Simulation summary

Ti-Ni-Ag compound Ti<sub>4</sub>NiAg in P4/mmm, No. 123 / PET-OMat-S (machine-learned potential) / softest optical mode frequency at q = 0 (negative if unstable) 90.94 cm^-1